Calculated properties

With PBEsol ΔSCF on r²SCAN+rVV10 geometries, we obtain for an F atom (in F4W; bonded to W; F-W 1.84 Å) of the adsorbed product of the step WF5* → WF4* + F* (earlier: WF6 dissociates at its bond to F) on bare m-HfO2(-111) surface (adsorbate coverage of 0.76 per nm²) (remark: not checked against measurements; the product may have lower forms) a F 1s binding energy shift relative to F bonded to W in gas-phase WF6 of -2.28 eV.
With r²SCAN+rVV10, we obtain for antipolar orthorhombic (Pbca) ZrO2 with Mg on 3.12% of the cation sites, compensating vacancies on 1.56% of the O sites and uncompensated vacancies on 1.56% of the O sites (stress-free, one quasi-random Zr31MgO62 cell) an ECN(Mg) of 5.9, a mean bond length around Mg of 2.129 Å, an ECN(Zr) of 6.6, a mean bond length around Zr of 2.144 Å, an ECN(O) of 3.4 and a mean bond length around O of 2.143 Å.